Computed values

When AcCuO3 (Pm-3m) is calculated with r2SCAN, the magnetization M is 0.00 μB/atom.
When the (10-10) surface of YScVFe3 (P63mc) is calculated with r2SCAN, the work function Φ is 3.11 eV.
When Fe3Si5 (I4/mcm) is calculated with r2SCAN, the atomic volume is 11.7 Å^3/atom.
We ran HSE06 on TcTe2O6 (I4cm) and found that its theoretical lowest direct bandgap is 2.64 eV.